Computed values

Crystal, Space group, Case, Theory, Remark, Result
Pd3Cu intermetallic, Cmmm, (001) plane strained biaxially by -1.6%, DFT (PBEsol), -, calculated band-gap energy 0.00 eV
platinum(IV) sulfide, -, freestanding sheet, DFT (PBEsol), -, E_vac − E_CBM 4.57 eV
strontium aluminum zirconium oxide SrAl2ZrO6, R32, -, DFT (PBE), -, calculated minimum vertical band gap 3.570 eV
Br1 Cl1 Cu2, Amm2, -, DFT (PBEsol), -, average volume per atom 17.0 Å^3/atom
C1 O4 Sn1, C2/m, -, r2SCAN meta-GGA, -, ΔEf -1.13 eV/atom
GeSi11, Cm, -, PBE0@PBE, -, calculated band-gap energy 1.74 eV
K2NaGaAs2, Ibam, -3% biaxial strain in the (001) plane, DFT (PBEsol), doubtful, static dielectric constant κ 13.3
titanium niobium oxide TiNbO4, Cmmm, under an applied pressure of 4 GPa, CHGNet 0.3.0 (machine-learned potential), -, average volume per atom 11.3 Å^3/atom